DFT results

[transition-state theory with Eckart tunneling on ωB97M-V//ωB97X-D3(BJ)] the gas-phase ligand exchange In(CH3)3 + SiH2Cl2 → InH(CH3)2 + SiHCl2CH3 (remark: not checked against measurements): common logarithm of the high-pressure limiting rate coefficient in cm³ molecule⁻¹ s⁻¹ at 100 °C = -27.4, common logarithm of the high-pressure limiting rate coefficient in cm³ molecule⁻¹ s⁻¹ at 200 °C = -25.0, common logarithm of the high-pressure limiting rate coefficient in cm³ molecule⁻¹ s⁻¹ at 300 °C = -23.3, common logarithm of the high-pressure limiting rate coefficient in cm³ molecule⁻¹ s⁻¹ at 400 °C = -22.2
[rev-vdW-DF2] CH3N(CH3)CH2C(CH3)(O)O* → CH3N(CH3)CHC(CH3)(O)O* + H* on Cu(111): stretched C-H bond length in the TS geometry (bond breaking) = 1.86 Å, magnitude of the imaginary frequency at the transition state in the rigid-slab approximation = 312 cm⁻¹, total net Bader charge of the adsorbed species in the TS geometry = -0.91 e, zero-point energy contribution to the forward activation barrier = -0.22 eV
[DFT-PBEsol] RhAl in Pm-3m, randomly placed Rh vacancies, 6.1 per 100 lattice sites, or 12% of the Rh sites: atomic RMSD from ideal lattice sites = 0.06 Å, largest principal strain against the perfect crystal at equal volume (in any cell, uncertain by up to 2 points) = 0.3 %
[transition-state theory with Eckart tunneling on ωB97M-V//ωB97X-D3(BJ)] Al(CH3)3 + HI → Al(CH3)2I + CH4 (gas-phase protonolysis) (remark: this method missed its lab check on rates): common logarithm of the high-pressure limiting rate coefficient in cm³ molecule⁻¹ s⁻¹ at 100 °C = -14.7, common logarithm of the high-pressure limiting rate coefficient in cm³ molecule⁻¹ s⁻¹ at 200 °C = -14.3, common logarithm of the high-pressure limiting rate coefficient in cm³ molecule⁻¹ s⁻¹ at 300 °C = -14.0, common logarithm of the high-pressure limiting rate coefficient in cm³ molecule⁻¹ s⁻¹ at 400 °C = -13.7
[DFT-PBEsol] lone silver adatom on Ag(111) (remark: the same calculation in r2SCAN+rVV10 missed its lab check on metal adatoms): energy of adsorption from the free atom (negative for stable adsorption) = -2.339 eV
[optB88-vdW//r2SCAN+rVV10] amorphous Al2O3 surface bearing 7.2 OH groups per nm², reaction O-[C4H11Si]* + MoCl5 → O-MoCl4* + [C4H11Si]Cl at a full inhibitor layer of butylsilane (bound by SiH3(nBu) + H* → SiC4H11* + H2; 2.7 per nm²), 1.11 nm² surface unit cell (remark: not checked against measurements; one patch of a glass that a learned potential made; the separated products may be too high; the slab has a lower form): E(separated products) − E(separated reactants) = -0.20 eV
[B2GP-PLYP-D3(BJ)//ωB97X-D3(BJ)] the gas-phase dissociative ionization e⁻ + MoO2(Me-amd)2 → MoO(Me-amd)2 + O⁺ + 2 e⁻, Me-amd: N,N'-dimethylacetamidinato (remark: not checked against measurements): thermochemical onset at 0 K = 19.05 eV
[harmonic transition-state theory on optB88-vdW//rev-vdW-DF2] elementary step SiH3N(CH3)2* → SiH2N(CH3)2* + H* on the Si-terminated (011) surface of MnP-type RhSi (axes b < a < c) (remark: the same calculation in rev-vdW-DF2 missed its lab check on barriers; it probably has a faster way to split): decadic logarithm of the forward rate coefficient in s⁻¹ at 200 °C = 12.7, decadic logarithm of the forward rate coefficient in s⁻¹ at 300 °C = 12.8, decadic logarithm of the forward rate coefficient in s⁻¹ at 400 °C = 12.8, base-10 logarithm of the per-site reverse rate constant in s⁻¹ at 300 °C and unit coverages = 5.4, log10 of the fraction of gas-phase collisions with the surface that lead to reaction at 300 °C = 0.0